Calculated properties

Formula; Space group; Method; λ
Pd4Be7Si; P-3m1, #164; linear response in PBEsol; 0.52
Ti8C3N4; C2/m, #12; linear response in r2SCAN; 0.28